First-principles data

Formula & System & Theory & Remark & Titanium segregation energy E_seg (zero at mid-film, negative = more stable) [eV per Ti] \\
\hline
a free-standing (100) film of 6 cation layers cut from polar orthorhombic (Pca21) HfO2 & polar axis c, 1×2 cell, bare, doped with 1 Ti for Hf per 51 Å² cell, dopants in the outermost cation layer & one-shot HSE06 on r2SCAN+rVV10 orbitals and geometries & the same calculation in r2SCAN+rVV10 missed its lab check; the doped film is only metastable with the dopants in the middle & -0.771 \\